DFT results

Compound & Symmetry & observed & Theory & Formation energy from the elements [eV/atom] \\
\hline
Ni4B3 & Pnma & formation enthalpy = -179.1 kJ/mol (orthorhombic, 298 K) & vdW-DF3-opt2 & -0.28 \\
Si-wadeite (potassium tetrasilicate) & - & K2Si4O9 (triclinic, P-1): formation enthalpy = -4315.8 kJ/mol, or -2.982 eV/atom (298 K) & GGA-PBEsol & -2.71 \\